Sc3C2 (R-3c)
functional: WC
remark: doubtful: it includes the strain energy of another functional's geometry
total-energy difference E − E_P-3m1: 19.34 meV per atom

SrPd<sub>7</sub> (Fm-3m, cubic), lattice fixed to that of CaPd<sub>7</sub>
functional: LDA
density of electronic states g(E) within roughly 0.2 eV on either side of the Fermi level: 1.299 states/eV per atom

ordered ScSi<sub>0.5</sub>Ge<sub>0.5</sub> (Amm2, orthorhombic)
functional: OFR2
formation energy from the elements: -0.85 eV/atom

In<sub>4</sub>SnSb (P4/mmm, tetragonal)
functional: HSE06
formation energy from the elements: 0.07 eV/atom

NbRuB (P-62m, hexagonal)
functional: PBEsol
density: 9.414 g/cm3
⟨d<sub>NN</sub>⟩: 2.345 Å
unit-cell edge length a: 6.242 Å
unit-cell parameter c: 3.212 Å
⟨d<sub>NN</sub>⟩ (Ru site, 12-fold coordination): 2.577 Å

ZnMg3SeTe3 (Pmm2)
functional: AM05
effective mass of electrons: 0.17 mₑ

LaIr<sub>2</sub>B<sub>2</sub>N (Fmmm, orthorhombic)
functional: r²SCAN
unit-cell edge length a: 5.509 Å
unit cell dimension b: 5.510 Å
unit-cell parameter c: 10.12 Å
density: 12.09 g/cm3
⟨d<sub>NN</sub>⟩: 1.937 Å
mean interatomic distance between lanthanum and its 4 nearest neighbouring atoms: 2.755 Å

K<sub>2</sub>TaNbO<sub>6</sub> (Imm2, orthorhombic), biaxially strained by +2% in the (010) plane
functional: r²SCAN
remark: without LO-TO splitting
highest Γ-point phonon frequency: 900 cm-1

Zr<sub>2</sub>TiTe<sub>6</sub> (C2/m, monoclinic)
functional: r2SCAN+rVV10
density of electronic states g(E) within roughly 0.2 eV on either side of the Fermi level: 0.288 states/eV per atom

KBaSb (P6<sub>3</sub>/mmc, hexagonal)
functional: r²SCAN
formation energy from the elements: -0.88 eV/atom

LiGaS<sub>2</sub> (I-42d, tetragonal)
functional: PET-MAD-S 1.6 (machine-learned potential)
formation energy from the elements: -1.22 eV/atom

SrZrAg<sub>2</sub>Zn<sub>2</sub> (P-3m1, trigonal)
functional: PET-OMAD-S (machine-learned potential)
Voigt–Reuss–Hill shear modulus: 25.95 GPa
polycrystalline Young's modulus (Hill): 67.85 GPa
C11: 130.9 GPa
C12: 57.90 GPa
C13: 28.19 GPa
C33: 72.99 GPa

ordered GaP<sub>0.25</sub>As<sub>0.75</sub> (P3m1, trigonal)
functional: r²SCAN
lowest ω<sub>opt</sub>(Γ) (< 0 if imaginary): 53.34 cm-1
average κ<sub>L</sub> at 300 K: 34.30 W m-1 K-1
lattice thermal conductivity perpendicular to the c axis at 300 K: 36.96 W m-1 K-1
directionally averaged lattice thermal conductivity at 300 K without isotope scattering: 35.12 W m-1 K-1

Mg<sub>4</sub>SnGeO<sub>8</sub> (P3m1, trigonal)
functional: r²SCAN
low-frequency dielectric constant: 10.4

Cs2Rb4OTe2 (C2/m)
functional: LDA
average high-frequency dielectric constant: 4.470
n<sub>∞</sub> (orientational average): 2.114

beta-Y<sub>2</sub>NCl<sub>3</sub>
functional: DD-RSH-CAM+SOC
computed band gap: 4.28 eV

ordered Ga<sub>0.4</sub>Al<sub>0.6</sub>N (I4/mmm, tetragonal), at p = 2 GPa
functional: r²SCAN
unit-cell edge length a: 2.903 Å
unit-cell parameter c: 20.55 Å
density: 5.570 g/cm3
⟨d<sub>NN</sub>⟩: 2.031 Å
shortest center-to-vertex distance in the N coordination polyhedron: 1.997 Å
maximum distance from N to its first-shell neighbors: 2.076 Å

NiCu (C2/m, monoclinic)
functional: r²SCAN
computed band gap: 0.00 eV

SbTe<sub>2</sub> (C2/m, monoclinic)
functional: PET-OMat-S (machine-learned potential)
formation energy from the elements: -0.07 eV/atom

HfTi2V6Mn3 (Immm), -3.6% biaxial strain in the (001) plane
functional: LDA
density of electronic states g(E) within roughly 0.4 eV on either side of the Fermi level: 1.035 states/eV per atom

KRhTe2 (R-3m)
functional: PET-OMat-S (machine-learned potential)
formation energy from the elements: -0.62 eV/atom

Ga<sub>2</sub>AlP<sub>2</sub>As (Cm, monoclinic)
functional: PBEsol
v<sub>L</sub> (polycrystal): 5.997 km s⁻¹
polycrystalline transverse sound velocity: 3.449 km s⁻¹
θ<sub>D</sub>^el: 413.1 K

TiAgB (Cmcm, orthorhombic)
functional: r²SCAN
remark: without LO-TO splitting
highest Γ-point phonon frequency: 851 cm-1

Cu<sub>2</sub>SnS<sub>3</sub> (Imm2, orthorhombic), biaxially strained by +1% in the (001) plane
functional: MACE-MPA-0 (machine-learned potential)
lowest ω<sub>opt</sub>(Γ) (< 0 if imaginary): 69.15 cm-1